Computed values

Q: What does transition-state theory on optB88-vdW//r2SCAN+rVV10 (no better than guessing on published processes) give for the initial uptake of tetrakis(tert-butoxo)hafnium with no inhibitor on W native oxide (a-WO<sub>3</sub> model, OH coverage 4.1 nm⁻²) versus a-HfO<sub>2</sub> (OH coverage 6.7 nm⁻²) (p<sub>precursor</sub> = 10 Pa) (remark: r2SCAN+rVV10 missed its lab check on sticking probabilities; first steps on ideal surfaces, not a film's selectivity; one patch of a glass that a learned potential made; this approach missed its lab check on selectivity; uptake on oxidised W may be too high)?
A: The log10(rate on oxidised W / rate on HfO<sub>2</sub>) at 150 °C is 0.0, the log10(rate on oxidised W / rate on HfO<sub>2</sub>) at 250 °C is 0.0 and the log10(rate on oxidised W / rate on HfO<sub>2</sub>) at 350 °C is 0.0.